When PtAl4Sn (P4/mmm, tetragonal) is calculated with HSE06 hybrid DFT, the E_f is -0.46 eV/atom.

We ran DFT-LDA on Ta4Nb3W (P4/mmm, tetragonal) (remark: doubtful: it includes the strain energy of another functional's geometry) and found that its E_f is -0.01 eV/atom.

We ran DFT-LDA on HfTaGe (P4/nmm, tetragonal) (remark: doubtful: it includes the strain energy of another functional's geometry) and found that its E_f is -0.61 eV/atom.

We ran HSE06 hybrid DFT on Hf2CrMn (Fm-3m, cubic) and found that its E_f is 0.33 eV/atom.

When Ta3Co7RuAl (P3m1, trigonal) is calculated with PET-OMat-S (machine-learned potential), the E_f is -0.25 eV/atom.

We ran r2SCAN-L on Ru4NiPt3Al8 (I4/mmm) (remark: doubtful: it includes the strain energy of another functional's geometry) and found that its E_f is -0.88 eV/atom.

When V6C3B (R3, rhombohedral) is calculated with SCAN (remark: doubtful: it includes the strain energy of another functional's geometry), the E_f is -0.51 eV/atom.

We ran PET-OMat-S+D3(BJ) (machine-learned potential) on ZrMnRhGe (F-43m, cubic) and found that its E_f is -0.53 eV/atom.

We ran SevenNet-l3i5 (machine-learned potential) on CaPt3Si2 (P6/mmm) and found that its E_f is -0.93 eV/atom.

When V2P (I4/mcm, tetragonal) is calculated with RPA@r2SCAN, the E_f is -0.68 eV/atom.

When Pd6PbSb (C2/m, monoclinic) (C2/m site ordering) is calculated with MACE-MPA-0 (machine-learned potential), the E_f is -0.34 eV/atom.

We ran DFT (PBEsol) on wurtzite-stannite Cu2MnGeSe4 and found that its E_f is -0.24 eV/atom.

We ran r2SCAN-L on Mg4IrCu3 (P4/mmm, tetragonal) and found that its E_f is -0.18 eV/atom.

When BaMoF6 (R-3, rhombohedral) is calculated with DFT-LDA (remark: doubtful: it includes the strain energy of another functional's geometry), the E_f is -3.14 eV/atom.

When MnRu4Si3 (I4/mmm, tetragonal) is calculated with MACE-MPA-0 (machine-learned potential), the E_f is -0.59 eV/atom.

We ran r2SCAN meta-GGA on TiRu2Ni (P4/mmm, tetragonal) and found that its E_f is -0.31 eV/atom.

We ran DFT-LDA on C10H12Sb2O4 (P-1, triclinic) (remark: doubtful: it includes the strain energy of another functional's geometry) and found that its E_f is -0.23 eV/atom.

When PbSb3 (R-3m) is calculated with r2SCAN meta-GGA, the E_f is -0.01 eV/atom.

When TaNb2WC4 (R3m, rhombohedral) (R3m ordered phase, 10% dissimilar pairs) is calculated with DFT (PBEsol), the E_f is -0.44 eV/atom.

When Ir2RhTe8 (P-1) is calculated with rMS-RPBEl (remark: doubtful: it includes the strain energy of another functional's geometry), the E_f is -0.31 eV/atom.

When TaS3 (Cmcm, orthorhombic) is calculated with vdW-DF-C09 (remark: doubtful: it includes the strain energy of another functional's geometry), the E_f is -1.21 eV/atom.

We ran rVV10 on PtTaNbTe6 (Cm, monoclinic) and found that its E_f is -0.30 eV/atom.

We ran r2SCAN meta-GGA on MgLaPd (P-62m, hexagonal) and found that its E_f is -0.68 eV/atom.

We ran HSE06 hybrid DFT on In3B2As4Sb (Cm, monoclinic) (remark: doubtful: it includes the strain energy of another functional's geometry) and found that its E_f is 0.00 eV/atom.